- In-Ga-Zn oxide (amorphous, 1:4:1 metal atomic ratio), Ga atom (bonded to 4 O; 3.05 Å from the defect) at an O vacancy (charge +2; the missing O was bonded to 3 Ga; nearest metals Ga at 2.3 Å, Ga at 2.3 Å, Ga at 2.9 Å, Zn at 3.0 Å and Ga at 3.0 Å): LAK on r2SCAN geometries (remark: such values missed their lab check; a learned potential made the glass; includes a lasting rearrangement of the glass) quadrupole coupling C_Q of ⁷¹Ga -16.9 MHz
- amorphous In-Ga-Zn oxide (In:Ga:Zn = 1:3:2), Ga atom (bonded to 4 O; 3.67 Å from the defect) at an O vacancy holding one H (charge +1; as H on metal; the missing O was bonded to 2 Ga and 2 Zn; nearest metals Zn at 1.7 Å, Ga at 1.9 Å, Ga at 2.3 Å, Zn at 2.4 Å and Ga at 3.4 Å): r²SCAN (remark: such values missed their lab check; a learned potential made the glass) quadrupole coupling C_Q of ⁷¹Ga -14.6 MHz, field-gradient asymmetry η 0.79
- amorphous indium gallium oxide with an atomic In:Ga ratio of 1:1, Ga atom (bonded to 5 O at 1.85 to 2.07 Å), defect-free, quenched sample 8: LAK on r2SCAN geometries (remark: such values missed their lab check; a learned potential made the glass) quadrupole coupling C_Q of ⁷¹Ga -13.1 MHz
- glassy Ga2O3, Ga atom (bonded to 5 O at 1.85 to 2.07 Å), defect-free, quenched sample 6: r2SCAN with semicore states (remark: such values missed their lab check; a learned potential made the glass) quadrupole coupling C_Q of ⁷¹Ga -21.3 MHz
- amorphous InGaZnO4 of low density (4.75 g/cm³), Ga atom (bonded to 4 O; 3.48 Å from the defect) at an O vacancy holding two H (charge 0; as two H on metals; the missing O was bonded to 2 In, 1 Ga and 1 Zn; nearest metals In at 2.0 Å, Ga at 2.3 Å, Zn at 2.6 Å, In at 2.6 Å and Zn at 3.5 Å): HSE06 on r2SCAN geometries (remark: such values missed their lab check; a learned potential made the glass; includes a lasting rearrangement of the glass) quadrupole coupling C_Q of ⁷¹Ga -27.6 MHz
- amorphous gallium zinc oxide with an atomic Ga:Zn ratio of 1:2, Ga atom (bonded to 5 O; 3.10 Å from the defect) at an O vacancy (charge 0; the missing O was bonded to 3 Ga and 1 Zn; nearest metals Ga at 1.6 Å, Ga at 1.7 Å, Ga at 2.1 Å, Zn at 2.4 Å and Ga at 3.1 Å): LAK on r2SCAN geometries (remark: such values missed their lab check; a learned potential made the glass; the sign means little, as η is near 1) quadrupole coupling C_Q of ⁷¹Ga -11.3 MHz
- amorphous indium gallium oxide with an atomic In:Ga ratio of 1:5, Ga atom (bonded to 4 O; 2.56 Å from the defect) at interstitial H (charge +1; as a hydroxyl; nearest metals Ga at 2.3 Å, Ga at 2.5 Å, In at 2.5 Å, Ga at 2.6 Å and Ga at 3.0 Å): HSE06 on r2SCAN geometries (remark: such values missed their lab check; a learned potential made the glass) quadrupole coupling C_Q of ⁷¹Ga -19.1 MHz
- amorphous indium gallium oxide with an atomic In:Ga ratio of 1:2, Ga atom (bonded to 5 O at 1.84 to 2.07 Å), defect-free, quenched sample 5: r2SCAN with semicore states (remark: such values missed their lab check; a learned potential made the glass; the sign means little, as η is near 1) quadrupole coupling C_Q of ⁷¹Ga -16.4 MHz